{"compound": "zinc-blende gallium phosphide", "space_group": "F-43m, #216", "method": "r²SCAN+D4", "computed band-gap energy [eV]": 1.8, "experimental value": "band gap = 2.25 eV (zincblende, indirect)"}